O-precovered Ru(0001) (0.25 ML, hcp sites, 2×2), C atom (bonded to 3 H and C) of intact adsorbed MeCHO, coverage 0.99 per nm²
functional: r2SCAN on r2SCAN+rVV10 geometries
remark: the hole is probably overscreened in this small cell
Bader charge on core-ionised C, counting the hole's positive charge: -1.10 e
adsorbate's uptake of Bader electrons in response to core ionisation (overstates the charge transfer): 0.63

hydroxyl-covered (0001) face of alpha-Al2O3 bearing 15.3 bridged OH groups per square nanometre, C atom (in C2H6Si; bonded to 3 H and Si; one of 2 alike) of the adsorbed product of the step O-H* + O-SiMe2(NMe2)* → (O)2SiMe2* + HNMe2 (earlier: SiMe2(NMe2)2 binds at O-H and loses NMe2 as HNMe2), coverage 0.73 per nm²
functional: r2SCAN on r2SCAN+rVV10 geometries
remark: the product may have lower forms
ground-state Bader charge of C: -0.68 e
Bader charge on core-ionised C, counting the hole's positive charge: -1.38 e
adsorbate's uptake of Bader electrons in response to core ionisation (overstates the charge transfer): 0.12
full span of initial-state C 1s XPS shifts within the set of like atoms (highest − lowest): 0.08 eV

non-crystalline SiO2 carrying 4.1 Si-CH3 terminations per nm² of surface, C atom (in CH3; bonded to 3 H, and to Si of the surface) of reacted InMe3 (split into C2H6In (on O) and CH3 (on Si)), coverage 0.69 per nm²
functional: r2SCAN on r2SCAN+rVV10 geometries
remark: one small patch, and a learned potential made the glass; other products may be lower
ground-state Bader charge of C: -0.73 e
Bader charge on core-ionised C, counting the hole's positive charge: -1.44 e
adsorbate's uptake of Bader electrons in response to core ionisation (overstates the charge transfer): 0.21

O-terminated TiN(111) (1 ML of O on the sites of the next N layer, with H on one third of the O atoms), C atom (in C7H18NSi, which has no bond to the surface; bonded to 3 H and Si; C-Si 1.85 Å; one of 2 alike) of reacted trimethyl(pyrrolidino)silane (turned into C7H18NSi (with H from the slab, with no bond to the surface)), coverage 1.08 per nm²
functional: r2SCAN on r2SCAN+rVV10 geometries
remark: an idealized termination; other products may be lower; the hole is probably overscreened in this small cell; a charge-transfer final state, so the main line may lie higher
Bader charge on core-ionised C, counting the hole's positive charge: -1.53 e
adsorbate's uptake of Bader electrons in response to core ionisation (overstates the charge transfer): 0.65

clean Si(100)-p(2×2) with buckled dimers, C atom (bonded to 3 H and Si; one of 2 alike) of intact adsorbed SiMe2Cl2, coverage 0.85 per nm²
functional: r2SCAN on r2SCAN+rVV10 geometries
remark: at best metastable, as a reacted form is lower
ground-state Bader charge of C: -0.77 e
Bader charge on core-ionised C, counting the hole's positive charge: -1.47 e
adsorbate's uptake of Bader electrons in response to core ionisation (overstates the charge transfer): 0.13

bare a-InGaZnO4, C atom (bonded to 2 H and 2 C; one of 2 alike) of intact adsorbed Ru(EtCp)2, coverage 0.86 per nm²
functional: r2SCAN on r2SCAN+rVV10 geometries
remark: one small patch, and a learned potential made the glass; a bond of the surface opens
ground-state Bader charge of C: 0.06 e
Bader charge on core-ionised C, counting the hole's positive charge: -1.09 e
adsorbate's uptake of Bader electrons in response to core ionisation (overstates the charge transfer): 0.12
full span of initial-state C 1s XPS shifts within the set of like atoms (highest − lowest): 0.07 eV

bare Co(0001) surface, C atom (bonded to H and 2 C, and to Co of the surface; one of 3 alike) of intact adsorbed benzene, coverage 1.19 per nm²
functional: r2SCAN on r2SCAN+rVV10 geometries
ground-state Bader charge of C: -0.09 e
Bader charge on core-ionised C, counting the hole's positive charge: -1.27 e
adsorbate's uptake of Bader electrons in response to core ionisation (overstates the charge transfer): 0.88

bare W(110), C atom (bonded to H and 2 C, and to 2 W of the surface; C-C 1.48 to 1.52 Å, C-surface W 2.29 to 2.49 Å) of intact adsorbed RuCp2, coverage 0.88 per nm²
functional: r2SCAN on r2SCAN+rVV10 geometries
remark: partly dissociated, with a bond stretched by over 18%
ground-state Bader charge of C: -0.38 e
Bader charge on core-ionised C, counting the hole's positive charge: -1.16 e
adsorbate's uptake of Bader electrons in response to core ionisation (overstates the charge transfer): 0.80

hydroxylated (0001) surface of wurtzite ZnO with 5.6 bridging OH groups per nm², C atom (in C2H6Ga; bonded to 3 H and Ga; one of 2 alike) of reacted GaMe3 (split into C2H6Ga (on O) and CH3 (on Zn)), coverage 0.92 per nm²
functional: r2SCAN on r2SCAN+rVV10 geometries
remark: the slab has an unscreened polarization field; other products may be lower
ground-state Bader charge of C: -0.35 e
Bader charge on core-ionised C, counting the hole's positive charge: -1.21 e
adsorbate's uptake of Bader electrons in response to core ionisation (overstates the charge transfer): 0.20
full span of initial-state C 1s XPS shifts within the set of like atoms (highest − lowest): 0.32 eV

bare NiAl(110), C atom (bonded to 3 H and C) of intact adsorbed acetic acid, coverage 1.08 per nm²
functional: r2SCAN on r2SCAN+rVV10 geometries
remark: at best metastable, as a reacted form is lower; the hole is probably overscreened in this small cell; a charge-transfer final state, so the main line may lie higher
Bader charge on core-ionised C, counting the hole's positive charge: -1.09 e
adsorbate's uptake of Bader electrons in response to core ionisation (overstates the charge transfer): 0.63

β-Si3N4(0001) (6.0 NH2/nm², 6.0 NH/nm²), C atom (in C7H13N2Zr; bonded to H, 2 C and Zr; one of 5 alike) of the adsorbed product of the step N-Zr(C5H5)(NMe2)2* + NH3 → N-Zr(C5H5)(NH2)(NMe2)* + HNMe2 (earlier: ZrCp(NMe2)3 binds at N-H and loses NMe2 as HNMe2), coverage 0.67 per nm²
functional: r2SCAN on r2SCAN+rVV10 geometries
remark: the product may have lower forms
ground-state Bader charge of C: -0.17 e
Bader charge on core-ionised C, counting the hole's positive charge: -1.27 e
adsorbate's uptake of Bader electrons in response to core ionisation (overstates the charge transfer): 0.14
full span of initial-state C 1s XPS shifts within the set of like atoms (highest − lowest): 0.12 eV

bare Mo(110) surface, C atom (bonded to H, O and 2 C) of intact adsorbed iPrOH, coverage 0.89 per nm²
functional: r2SCAN on r2SCAN+rVV10 geometries
ground-state Bader charge of C: 0.38 e
Bader charge on core-ionised C, counting the hole's positive charge: -0.67 e
adsorbate's uptake of Bader electrons in response to core ionisation (overstates the charge transfer): 0.53

gaseous 2,2,6,6-tetramethyl-3,5-heptanedione (enol) (Hthd), C atom (bonded to O and 2 C; C-O 1.32 Å, C-C 1.37 to 1.51 Å), isolated molecule
functional: r2SCAN on r2SCAN+rVV10 geometries
ground-state Bader charge of C: 0.67 e
Bader charge on core-ionised C, counting the hole's positive charge: -0.48 e

clean (10-10)-oriented AlN surface, C atom (in C5H7O2; bonded to H and 2 C) of reacted acetylacetone (enol) (split into C5H7O2 (on Al and N) and H (on N)), coverage 1.08 per nm²
functional: r2SCAN on r2SCAN+rVV10 geometries
remark: other products may be lower
ground-state Bader charge of C: 0.09 e
Bader charge on core-ionised C, counting the hole's positive charge: -1.22 e
adsorbate's uptake of Bader electrons in response to core ionisation (overstates the charge transfer): 0.20

bare CoSi2(111) slab whose topmost trilayer is Si–Co–Si, C atom (bonded to H, C and S, and to Si of the surface; one of 2 alike) of intact adsorbed thiophene, coverage 0.91 per nm²
functional: r2SCAN on r2SCAN+rVV10 geometries
ground-state Bader charge of C: -0.58 e
Bader charge on core-ionised C, counting the hole's positive charge: -1.28 e
adsorbate's uptake of Bader electrons in response to core ionisation (overstates the charge transfer): 0.65

hydroxylated (-111) face of monoclinic-phase ZrO2 bearing 4.5 bridging OH groups per square nanometer, C atom (in C6H17N2OZr; bonded to 3 H and N; one of 2 alike) of the adsorbed product of the step O-Zr(NEtMe)3* + H2O → O-Zr(NEtMe)2(OH)* + HNEtMe (earlier: Zr(NEtMe)4 binds at O-H and loses NEtMe as HNEtMe), coverage 0.75 per nm²
functional: r2SCAN on r2SCAN+rVV10 geometries
remark: the product may have lower forms
ground-state Bader charge of C: 0.28 e
Bader charge on core-ionised C, counting the hole's positive charge: -0.81 e
adsorbate's uptake of Bader electrons in response to core ionisation (overstates the charge transfer): 0.15

bare (010) surface of NiSi (space group Pnma, b < a and b < c), C atom (in C2H5; bonded to 2 H and C, and to Si of the surface) of reacted ZnEt2 (split into C2H5Zn (on Ni and Si) and C2H5 (on Si)), coverage 0.44 per nm²
functional: r2SCAN on r2SCAN+rVV10 geometries
remark: the thin slab distorts; the surface is metastable, as it has a lower form; other products may be lower
ground-state Bader charge of C: -0.65 e
Bader charge on core-ionised C, counting the hole's positive charge: -1.36 e
adsorbate's uptake of Bader electrons in response to core ionisation (overstates the charge transfer): 0.41

bare Rh(111) surface, C atom (in C6H18N3Sn; bonded to 3 H and N; one of 6 alike) of reacted Sn(NMe2)4 (split into C6H18N3Sn (on Rh) and C2H6N (on Rh)), coverage 1.01 per nm²
functional: r2SCAN on r2SCAN+rVV10 geometries
remark: other products may be lower
ground-state Bader charge of C: 0.27 e
Bader charge on core-ionised C, counting the hole's positive charge: -0.80 e
adsorbate's uptake of Bader electrons in response to core ionisation (overstates the charge transfer): 0.61
full span of initial-state C 1s XPS shifts within the set of like atoms (highest − lowest): 0.29 eV

(-111)-oriented monoclinic HfO2 after surface hydroxylation (2.3 × 10¹⁴ terminal and 2.3 × 10¹⁴ bridging OH groups/cm²), C atom (in C8H13HfO; bonded to H, 2 C and Hf; one of 4 alike) of the adsorbed product of the step O-H* + Hf(MeCp)2Me(OMe) → O-Hf(MeCp)Me(OMe)* + MeCpH, coverage 0.76 per nm²
functional: r2SCAN on r2SCAN+rVV10 geometries
remark: the product may have lower forms
ground-state Bader charge of C: -0.18 e
Bader charge on core-ionised C, counting the hole's positive charge: -1.28 e
adsorbate's uptake of Bader electrons in response to core ionisation (overstates the charge transfer): 0.18
full span of initial-state C 1s XPS shifts within the set of like atoms (highest − lowest): 0.16 eV

clean (110)-oriented RuAl surface, C atom (bonded to 2 F, and to 2 Ru of the surface) of intact adsorbed CF2, coverage 1.00 per nm²
functional: r2SCAN on r2SCAN+rVV10 geometries
remark: at best metastable, as a reacted form is lower
ground-state Bader charge of C: 0.76 e
Bader charge on core-ionised C, counting the hole's positive charge: 0.15 e
adsorbate's uptake of Bader electrons in response to core ionisation (overstates the charge transfer): 1.05

bare Al(111) surface, C atom (in C6H18HfN3; bonded to 3 H and N; one of 6 alike) of the adsorbed product of the step Hf(NMe2)4 → Hf(NMe2)3* + NMe2*, coverage 0.91 per nm²
functional: r2SCAN on r2SCAN+rVV10 geometries
remark: the product may have lower forms; the hole is probably overscreened in this small cell; a charge-transfer final state, so the main line may lie higher
Bader charge on core-ionised C, counting the hole's positive charge: -0.77 e
adsorbate's uptake of Bader electrons in response to core ionisation (overstates the charge transfer): 0.64

H/Si0.5Ge0.5(100)-(2×1) with two H per dimer, one on each atom, C atom (in C5H11O2; bonded to 3 H and C; one of 3 alike) of reacted tBuCOOH (turned into C5H11O2 (with H from the slab, on Si)), coverage 0.82 per nm²
functional: r2SCAN on r2SCAN+rVV10 geometries
remark: one random arrangement of the alloy; other products may be lower
ground-state Bader charge of C: -0.02 e
Bader charge on core-ionised C, counting the hole's positive charge: -1.08 e
adsorbate's uptake of Bader electrons in response to core ionisation (overstates the charge transfer): 0.10
full span of initial-state C 1s XPS shifts within the set of like atoms (highest − lowest): 0.20 eV

Co1 Si1 (space group P213, cubic), C bound to the Si vacancy, C next to 7 Co
functional: r2SCAN
partial charge on carbon from Bader analysis: -0.73 e
carbon atomic volume V from Bader partitioning: 9.1 Å3

gaseous bis(tert-butylimido)bis(dimethylamido)molybdenum (Mo(NtBu)2(NMe2)2), C atom (bonded to 3 H and N; one of 4 alike), isolated molecule
functional: r2SCAN on r2SCAN+rVV10 geometries
ground-state Bader charge of C: 0.39 e
Bader charge on core-ionised C, counting the hole's positive charge: -0.74 e

4H-SiC(0001) surface with one OH bonded to each topmost Si atom, C atom (bonded to 3 H and Al; one of 2 alike) of intact adsorbed AlMe2Cl, coverage 1.02 per nm²
functional: r2SCAN on r2SCAN+rVV10 geometries
remark: an idealized termination
ground-state Bader charge of C: -0.72 e
Bader charge on core-ionised C, counting the hole's positive charge: -1.37 e
adsorbate's uptake of Bader electrons in response to core ionisation (overstates the charge transfer): 0.08
full span of initial-state C 1s XPS shifts within the set of like atoms (highest − lowest): 0.20 eV

bare Ir(111) surface, C atom (in C2H5; bonded to 2 H and C, and to Ir of the surface; one of 2 alike) of the adsorbed product of the step ZnEt* → Zn* + Et* (earlier: ZnEt2 dissociates at its bond to Et), coverage 0.98 per nm²
functional: r2SCAN on r2SCAN+rVV10 geometries
remark: the product may have lower forms
ground-state Bader charge of C: -0.13 e
Bader charge on core-ionised C, counting the hole's positive charge: -1.06 e
adsorbate's uptake of Bader electrons in response to core ionisation (overstates the charge transfer): 0.79
full span of initial-state C 1s XPS shifts within the set of like atoms (highest − lowest): 0.13 eV

hydroxyl-covered MgO(111) bearing 13.1 bridge-bonded OH per nm², C atom (in C6H6N; bonded to H and 2 C; one of 5 alike) of the adsorbed product of the step OH* + aniline → NHPh* + H2O, coverage 1.09 per nm²
functional: r2SCAN on r2SCAN+rVV10 geometries
remark: the product may have lower forms
ground-state Bader charge of C: -0.13 e
Bader charge on core-ionised C, counting the hole's positive charge: -1.25 e
adsorbate's uptake of Bader electrons in response to core ionisation (overstates the charge transfer): 0.11
full span of initial-state C 1s XPS shifts within the set of like atoms (highest − lowest): 0.37 eV